DFT results

| formula | space group | system | theory | result |
|---|---|---|---|---|
| La2Ni3AlGe4 | P-4m2 | Ga substituting for Ge (site 1 of 3), 12.5% Ga | LDA | DOS near E$_F$ (about ±0.4 eV) 0.445 states/eV per atom |
| Fe$_3$Ti$_2$Ge$_2$ | R3m, No. 160 | - | LDA | DOS near E$_F$ (about ±0.4 eV) 0.976 states/eV per atom; electron spin polarization in an energy window around E$_F$ -38.61 %; maximum atom-resolved spin moment 0.947 μ_B |
| InCuAu | I4/mmm, No. 139 | - | PET-MAD-S 1.6 (machine-learned potential) | bulk modulus B 97 GPa |
| Zn$_4$Th | I4/mmm, No. 139 | (100) face, 8.4 Å film | r²SCAN | E$_{vac}$ − E$_F$ 3.96 eV |
| AlIr$_7$ | Fm$\bar{3}$m, No. 225 | neutral Ir$_\text{Al}$, 32-atom cell | HSE | DOS near E$_F$ (about ±0.4 eV) 0.532 states/eV per atom |
| Ag$_2$Cr$_2$SbS$_6$ | C2/m, No. 12 | - | r²SCAN | lattice parameter a 6.294 angstrom; lattice parameter b 10.87 angstrom; unit-cell edge length c 7.590 angstrom |
| Ba2HfS2Se2 | I4/mmm | (100) surface, 4.9 Å film | GGA-PBEsol | electron affinity χ 3.04 eV |
| Sn$_2$ZrHfS$_8$ | - | (100) slab, about 12 Å thick, with Te for the outermost S | HSE | calculated energy band gap 0.60 eV |